Ga3 La1 [P6₃/mmc] by r2SCAN => Fermi-level density of states 0.30 per eV per atom